Compound & Space group & Theory & Remark & Formation energy [eV per atom] & expt. \\
\hline
MoCuO4 & Cmmm & revTPSS & doubtful: it includes the strain energy of another functional's geometry & -1.27 & MoCuO4 (P-1): formation enthalpy = -226.6 kcal/mol \\
FeHf₂Si₂ & #71 & SevenNet-0 (machine-learned potential) & - & -0.79 & - \\
Fe₂LaSn & #194 & PBEsol & - & -0.11 & - \\
I₅RbZn₂ & #5 & PBEsol & - & -0.98 & - \\
ClHNa₂ & #123 & RPA@r2SCAN & doubtful: it includes the strain energy of another functional's geometry & -1.17 & - \\
In₃MnSr & #221 & LDA & doubtful: it includes the strain energy of another functional's geometry & -0.11 & - \\
YSc2As3 & I4/mmm & r2SCAN & - & -1.66 & - \\
Cl₆InTi & #148 & SevenNet-l3i5 (machine-learned potential) & - & -1.33 & - \\
MnN₂W & #194 & RPA@PBEsol & doubtful: it includes the strain energy of another functional's geometry & -0.34 & - \\
MnPb₄S₂Te₃ & #107 & PBEsol & - & -0.29 & - \\
AlFeMn & #107 & PBEsol & - & -0.24 & - \\
Ba₂BrP & #166 & SevenNet-l3i5 (machine-learned potential) & - & -1.64 & - \\